First-principles data

MgRh2NiC in P4/mmm, (110) plane strained biaxially by -2.4% by OFR2 => DOS near EF (about ±0.2 eV) 0.267 states/eV per atom, strain-induced change in total energy 16.29 meV per atom, average in-plane stress (tensile positive) -8.928 GPa
NiZnTe in F-43m by MGGAC => DOS near EF (about ±0.2 eV) 0.236 states/eV per atom, average Fermi velocity 4.512 10⁵ m/s
Mg2Ti2Pd in I4/mmm by PBEsol => DOS near EF (about ±0.2 eV) 1.088 states/eV per atom, shear modulus (VRH average) 38.50 GPa, VRH Young's modulus 99.46 GPa, C11 140.5 GPa, C12 43.29 GPa, C13 53.45 GPa
Sn in P-62m by LDA => DOS near EF (about ±0.2 eV) 0.588 states/eV per atom
TaNb2Cr2Mo in Cmmm, +2.4% biaxial strain in the (010) plane by PBEsol => DOS near EF (about ±0.2 eV) 0.802 states/eV per atom, strain-induced change in total energy 16.70 meV per atom, average in-plane stress (tensile positive) 6.992 GPa
Nb2MoRu in P4/mmm by PBEsol => DOS near EF (about ±0.2 eV) 0.438 states/eV per atom, average Fermi velocity 5.750 10⁵ m/s, shear modulus (VRH average) 104.4 GPa, VRH Young's modulus 274.7 GPa, C11 376.7 GPa, C12 209.4 GPa
TiNbCN in P4/mmm, constrained to the ZrNbCN lattice by r²SCAN => DOS near EF (about ±0.2 eV) 0.439 states/eV per atom, average Fermi velocity 6.535 10⁵ m/s
W3Ta in Ama2 by TPSS (remark: doubtful) => DOS near EF (about ±0.2 eV) 0.661 states/eV per atom
Pd4CuGaAs in P4/mmm by r²SCAN (remark: doubtful) => DOS near EF (about ±0.2 eV) 0.478 states/eV per atom
C54-TiSi2, (001) plane strained biaxially by -3.6% by LDA => DOS near EF (about ±0.2 eV) 0.371 states/eV per atom, strain-induced change in total energy 44.00 meV per atom, average in-plane stress (tensile positive) -15.85 GPa
Pb2TeSe4S2 in C2 by r2SCAN+rVV10 => DOS near EF (about ±0.2 eV) 0.438 states/eV per atom
Heusler LuPd2Sn, constrained to the ScPd2Sn lattice by PBEsol => DOS near EF (about ±0.2 eV) 0.424 states/eV per atom, average Fermi velocity 5.635 10⁵ m/s, ħω_p (directional average) 4.683 eV, directionally averaged resistivity–mean free path product 13.92 10⁻¹⁶ Ω m²
Rh2CuNi3 in Cmmm by LDA => DOS near EF (about ±0.2 eV) 1.864 states/eV per atom, spin polarisation of the electronic states near the Fermi level -12.03 %, highest spin moment of any atom 0.208 μB
PtAu2 in C2/m, -1.2% [100] uniaxial strain by PBEsol => DOS near EF (about ±0.2 eV) 0.544 states/eV per atom, longitudinal stress in uniaxial tension (+) or compression (−) -0.702 GPa
CaLa2Ru in P4/mmm by HSE06 => DOS near EF (about ±0.2 eV) 0.675 states/eV per atom
YIrAl4Si2 in P4/mmm by r²SCAN => DOS near EF (about ±0.2 eV) 0.275 states/eV per atom
Hf2ZrCN2 in P3m1 by TPSS => DOS near EF (about ±0.2 eV) 0.270 states/eV per atom
BaPt4Zn in F-43m by LDA => DOS near EF (about ±0.2 eV) 0.662 states/eV per atom
Cd2SnSiBi4 in I-4 by LDA => DOS near EF (about ±0.2 eV) 0.102 states/eV per atom
InSn in P4/mmm, at 4 GPa by rMS-RPBEl => DOS near EF (about ±0.2 eV) 0.476 states/eV per atom, average Fermi velocity 12.60 10⁵ m/s
MoP2 in C2/m, at 6 GPa by r²SCAN => DOS near EF (about ±0.2 eV) 0.200 states/eV per atom
L12 Pt3Ge in Pm-3m by r²SCAN => DOS near EF (about ±0.2 eV) 0.357 states/eV per atom, average Fermi velocity 3.374 10⁵ m/s
Sn8GeSi in I-4 by r2SCAN+SOC => DOS near EF (about ±0.2 eV) 0.015 states/eV per atom
TiBiTe2 in P-6m2 by HSE06 => DOS near EF (about ±0.2 eV) 0.236 states/eV per atom, spin polarisation of the electronic states near the Fermi level 42.61 %, highest spin moment of any atom 0.776 μB
Ba2ScZrO6 in Fm-3m by HSE06 => DOS near EF (about ±0.2 eV) 0.512 states/eV per atom
RuPt4 in I4/m by WC => DOS near EF (about ±0.2 eV) 1.363 states/eV per atom
SnPt2Se6 in P-3m1, +1.5% biaxial strain in the (0001) plane, other dimensions held by HSE06+D3(BJ) => DOS near EF (about ±0.2 eV) 0.082 states/eV per atom, strain-induced change in total energy 6.813 meV per atom, average in-plane stress (tensile positive) 3.325 GPa
Sc2N in P63mc by HSE06 => DOS near EF (about ±0.2 eV) 0.521 states/eV per atom, shear modulus (VRH average) 61.39 GPa, VRH Young's modulus 155.5 GPa, C11 240.2 GPa, C12 81.01 GPa, C13 38.17 GPa
Mo2RuAl in P4mm by HSE06 => DOS near EF (about ±0.2 eV) 0.637 states/eV per atom, average Fermi velocity 3.553 10⁵ m/s
Ru2RhNiAl4 in Pmm2, -2% [100] uniaxial strain by HSE06 => DOS near EF (about ±0.2 eV) 0.153 states/eV per atom, strain-induced change in total energy 5.249 meV per atom, longitudinal stress in uniaxial tension (+) or compression (−) -6.609 GPa
TiNi2In in Fm-3m by GAM => DOS near EF (about ±0.2 eV) 0.917 states/eV per atom, average Fermi velocity 2.546 10⁵ m/s
Ti4ZrN4 in I4/m, (001) plane strained biaxially by -4.5% by PBEsol (remark: doubtful: the average over energy may be far from the value at the Fermi level itself, and can even change the other way) => DOS near EF (about ±0.2 eV) 0.433 states/eV per atom